First-principles data

SiO$_{2}$ (amorphous, 4.1 surface OH per nm²), C atom (in a molecule with no bond to the surface; bonded to 3 H and C) of intact adsorbed RuCpEt(CO)2, adsorbed at a surface density of 0.69 × 10¹⁴ per cm² by HSE06 ΔSCF on r2SCAN+rVV10 geometries (remark: its lab check passed, but had no case like this; one small patch, and a learned potential made the glass; the surface is metastable, as it has a lower form) => carbon 1s ionisation energy referred to the adsorbate-free surface's vacuum level after calibration against a single measured line 289.69 eV
InGaZnO$_{4}$ in the amorphous phase, H atom (neighbours Zn at 1.71 Å (which has 4 O), Ga at 1.75 Å (4 O); nearest O at 2.55 and 2.65 Å) at an O vacancy holding two H (charge 0; as two H on metals; the missing O was bonded to 2 Ga and 1 Zn; nearest metals Ga at 1.9 Å, Zn at 2.1 Å, Ga at 2.5 Å, Ga at 3.1 Å and Zn at 3.4 Å) by HSE06 on r2SCAN geometries (remark: such values missed their lab check, which had only other elements; a learned potential made the glass) => ²H quadrupole coupling C_Q (eQV_zz/h) 0.082 MHz, quadrupole asymmetry parameter η 0.01
NH$_{2}$* + O* → NH* + OH* step on the (321) surface of Mo by optB88-vdW//rev-vdW-DF2 (remark: the same calculation in rev-vdW-DF2 missed its lab check) => activation energy E$_{a}$ (reference: reactants adsorbed separately) 1.10 eV
hydroxylated monoclinic HfO2(-111), with 2.3 terminal OH and 2.3 bridging OH per nm², Br atom (in Br3Hf; bonded to Hf, and to Hf of the surface; Br-Hf 2.66 Å, Br-surface Hf 2.87 Å) of the adsorbed product of the step O-H* + HfBr4 → O-HfBr3* + HBr, coverage 0.76 per nm² by r2SCAN on r2SCAN+rVV10 geometries (remark: the product may have lower forms) => Br Bader charge (ground state) -0.63 e, Br Bader charge (core-hole state, incl. hole charge) 0.07 e, Bader electrons gained by the adsorbate upon core-hole creation (overestimates the charge transfer) 0.23